formula	symmetry	system	functional	remark	result
Si (silicon)	Fd-3m	ordered alloy with As on 1 of 16 Si sites, charge-neutral Si<sub>15</sub>As cell with F-43m symmetry, under [111] uniaxial tensile stress, remaining stresses zero	r²SCAN	-	ε<sub>trans</sub> (⊥ load, ⊥ [1-10]) at ε<sub>axial</sub> = +1% -0.2 %; ε<sub>trans</sub> (⊥ load, ⊥ [1-10]) at ε<sub>axial</sub> = +2.5% -0.6 %; ε<sub>trans</sub> (⊥ load, ⊥ [1-10]) at ε<sub>axial</sub> = +5% -1.0 %; ε<sub>trans</sub> (⊥ load, ⊥ [1-10]) at ε<sub>axial</sub> = +7.5% -1.3 %; ε<sub>trans</sub> (⊥ load, ⊥ [1-10]) at ε<sub>axial</sub> = +10% -1.6 %; ε<sub>trans</sub> (⊥ load, ⊥ [1-10]) at ε<sub>axial</sub> = +12.5% -1.8 %
GaAs	F-43m	ordered alloy with Al on 1 of 4 Ga sites, neutral Ga3AlAs4 cell of symmetry P-43m, in tension along [111], other stresses relaxed	r²SCAN	-	ε<sub>trans</sub> (⊥ load, ⊥ [1-10]) at ε<sub>axial</sub> = +1% -0.2 %; ε<sub>trans</sub> (⊥ load, ⊥ [1-10]) at ε<sub>axial</sub> = +2.5% -0.4 %; ε<sub>trans</sub> (⊥ load, ⊥ [1-10]) at ε<sub>axial</sub> = +5% -0.8 %; ε<sub>trans</sub> (⊥ load, ⊥ [1-10]) at ε<sub>axial</sub> = +7.5% -1.0 %; ε<sub>trans</sub> (⊥ load, ⊥ [1-10]) at ε<sub>axial</sub> = +10% -1.2 %; ε<sub>trans</sub> (⊥ load, ⊥ [1-10]) at ε<sub>axial</sub> = +12.5% -1.4 %
WSi<sub>2</sub> (tungsten disilicide)	I4/mmm	C11b phase, under uniaxial compressive stress along [001]	r²SCAN	-	strain perpendicular to both the compression axis and [100] at 12% axial shortening 2.5 %; strain perpendicular to both the compression axis and [100] at 14% axial shortening 3.3 %; strain perpendicular to both the compression axis and [100] at 16% axial shortening 4.5 %
InP (indium phosphide)	F-43m	uniaxial tension along [111] superimposed on a constant hydrostatic pressure of 4 GPa, other stress components relaxed, stress and strain relative to the hydrostatic state	r²SCAN	past the first instability in r2SCAN	ε<sub>trans</sub> (⊥ load, ⊥ [1-10]) at ε<sub>axial</sub> = +17.5% -3.1 %; ε<sub>trans</sub> (⊥ load, ⊥ [1-10]) at ε<sub>axial</sub> = +20% -3.1 %; ε<sub>trans</sub> (⊥ load, ⊥ [1-10]) at ε<sub>axial</sub> = +22.5% -3.0 %
Al (aluminum)	Fm-3m	under uniaxial tension along [211], all other stress components relaxed	r²SCAN	past the first instability in r2SCAN	ε<sub>trans</sub> (⊥ load, ⊥ [01-1]) at ε<sub>axial</sub> = +15% -4.3 %; ε<sub>trans</sub> (⊥ load, ⊥ [01-1]) at ε<sub>axial</sub> = +17.5% -5.2 %; ε<sub>trans</sub> (⊥ load, ⊥ [01-1]) at ε<sub>axial</sub> = +20% -6.2 %; ε<sub>trans</sub> (⊥ load, ⊥ [01-1]) at ε<sub>axial</sub> = +22.5% -7.2 %
TaC (tantalum carbide)	Fm-3m	under uniaxial tension along [100], all other stress components relaxed	r²SCAN	past the first instability in r2SCAN	ε<sub>trans</sub> (⊥ load, ⊥ [010]) at ε<sub>axial</sub> = +7.5% -1.0 %; ε<sub>trans</sub> (⊥ load, ⊥ [010]) at ε<sub>axial</sub> = +10% -1.3 %; ε<sub>trans</sub> (⊥ load, ⊥ [010]) at ε<sub>axial</sub> = +12.5% -1.6 %; ε<sub>trans</sub> (⊥ load, ⊥ [010]) at ε<sub>axial</sub> = +15% -1.9 %; ε<sub>trans</sub> (⊥ load, ⊥ [010]) at ε<sub>axial</sub> = +17.5% -2.2 %; ε<sub>trans</sub> (⊥ load, ⊥ [010]) at ε<sub>axial</sub> = +20% -2.4 %
AlN	P63mc	wurtzite structure, under a constant hydrostatic pressure of 4 GPa, in tension along [0001], other stresses relaxed, stress and strain counted from the hydrostatic state	r²SCAN	-	ε<sub>trans</sub> (⊥ load, ⊥ [2-1-10]) at ε<sub>axial</sub> = +15% -1.5 %; ε<sub>trans</sub> (⊥ load, ⊥ [2-1-10]) at ε<sub>axial</sub> = +17.5% -1.5 %; ε<sub>trans</sub> (⊥ load, ⊥ [2-1-10]) at ε<sub>axial</sub> = +18.8% -1.4 %; ε<sub>trans</sub> (⊥ load, ⊥ [2-1-10]) at ε<sub>axial</sub> = +20% -1.3 %
NiAl (nickel monoaluminide)	Pm-3m	uniaxial tension along [100] superimposed on a constant hydrostatic pressure of 8 GPa, other stress components relaxed, stress and strain relative to the hydrostatic state	r²SCAN	past the first instability in r2SCAN	[010] lateral strain at a longitudinal tensile strain of 70% -12.7 %
RuAl	Pm-3m	in tension along [111], other stresses relaxed	r²SCAN	run without spin, though a magnetic state lies lower at the highest stress	ε<sub>trans</sub> (⊥ load, ⊥ [1-10]) at ε<sub>axial</sub> = +1% -0.3 %; ε<sub>trans</sub> (⊥ load, ⊥ [1-10]) at ε<sub>axial</sub> = +2.5% -0.6 %; ε<sub>trans</sub> (⊥ load, ⊥ [1-10]) at ε<sub>axial</sub> = +5% -1.2 %; ε<sub>trans</sub> (⊥ load, ⊥ [1-10]) at ε<sub>axial</sub> = +7.5% -1.8 %; ε<sub>trans</sub> (⊥ load, ⊥ [1-10]) at ε<sub>axial</sub> = +10% -2.4 %; ε<sub>trans</sub> (⊥ load, ⊥ [1-10]) at ε<sub>axial</sub> = +12.5% -3.0 %
Cu (copper)	Fm-3m	uniaxial tension along [100] superimposed on a constant hydrostatic pressure of 8 GPa, other stress components relaxed, stress and strain relative to the hydrostatic state	r²SCAN	past the first instability in r2SCAN	[010] lateral strain at a longitudinal tensile strain of 40% -7.0 %; [010] lateral strain at a longitudinal tensile strain of 42.5% -7.1 %; [010] lateral strain at a longitudinal tensile strain of 45% -7.2 %; [010] lateral strain at a longitudinal tensile strain of 47.5% -7.4 %
SrTiO3	Pm-3m	cubic perovskite structure, in tension along [110], other stresses relaxed	r²SCAN	in r2SCAN the structure is unstable, or nearly so, even before it's strained; run without spin, though a magnetic state lies lower at the highest stress	ε<sub>trans</sub> (⊥ load, ⊥ [001]) at ε<sub>axial</sub> = +45% -1.4 %; ε<sub>trans</sub> (⊥ load, ⊥ [001]) at ε<sub>axial</sub> = +47.5% -1.7 %; ε<sub>trans</sub> (⊥ load, ⊥ [001]) at ε<sub>axial</sub> = +50% -2.2 %
Ge (germanium)	Fd-3m	under uniaxial compression along [100], all other stress components relaxed	r²SCAN	-	strain perpendicular to both the compression axis and [010] at 12% axial shortening 4.2 %; strain perpendicular to both the compression axis and [010] at 14% axial shortening 5.1 %; strain perpendicular to both the compression axis and [010] at 16% axial shortening 6.1 %; strain perpendicular to both the compression axis and [010] at 18% axial shortening 7.0 %; strain perpendicular to both the compression axis and [010] at 20% axial shortening 8.1 %; strain perpendicular to both the compression axis and [010] at 22% axial shortening 9.1 %
MoSi<sub>2</sub> (molybdenum disilicide)	I4/mmm	C11b phase, under uniaxial compressive stress along [110]	r²SCAN	-	lateral strain in the [001] direction at 12% axial compression 3.6 %; lateral strain in the [001] direction at 14% axial compression 4.8 %
Ru	P63/mmc	under a constant hydrostatic pressure of 4 GPa, in tension along [2-1-10], other stresses relaxed, stress and strain counted from the hydrostatic state	r²SCAN	-	[0001] lateral strain at a longitudinal tensile strain of 13.8% -3.3 %; [0001] lateral strain at a longitudinal tensile strain of 15% -3.8 %
GaN (gallium nitride)	P6<sub>3</sub>mc	ordered alloy with In on 1 of 4 Ga sites, B4 parent lattice, cell formula Ga<sub>3</sub>InN<sub>4</sub>, cell symmetry P3m1, total charge 0, complete (0001) planes of In, [0001] tensile test under uniaxial stress conditions	r²SCAN	-	ε<sub>trans</sub> (⊥ load, ⊥ [2-1-10]) at ε<sub>axial</sub> = +1% -0.2 %; ε<sub>trans</sub> (⊥ load, ⊥ [2-1-10]) at ε<sub>axial</sub> = +2.5% -0.5 %; ε<sub>trans</sub> (⊥ load, ⊥ [2-1-10]) at ε<sub>axial</sub> = +5% -0.9 %; ε<sub>trans</sub> (⊥ load, ⊥ [2-1-10]) at ε<sub>axial</sub> = +7.5% -1.2 %; ε<sub>trans</sub> (⊥ load, ⊥ [2-1-10]) at ε<sub>axial</sub> = +10% -1.5 %; ε<sub>trans</sub> (⊥ load, ⊥ [2-1-10]) at ε<sub>axial</sub> = +12.5% -1.6 %
MgO	Fm-3m	in tension along [111], other stresses relaxed	r²SCAN	past the first instability in r2SCAN	ε<sub>trans</sub> (⊥ load, ⊥ [1-10]) at ε<sub>axial</sub> = +32.5% 1.2 %; ε<sub>trans</sub> (⊥ load, ⊥ [1-10]) at ε<sub>axial</sub> = +35% 1.6 %; ε<sub>trans</sub> (⊥ load, ⊥ [1-10]) at ε<sub>axial</sub> = +37.5% 2.0 %; ε<sub>trans</sub> (⊥ load, ⊥ [1-10]) at ε<sub>axial</sub> = +40% 2.5 %; ε<sub>trans</sub> (⊥ load, ⊥ [1-10]) at ε<sub>axial</sub> = +42.5% 2.9 %; ε<sub>trans</sub> (⊥ load, ⊥ [1-10]) at ε<sub>axial</sub> = +45% 3.3 %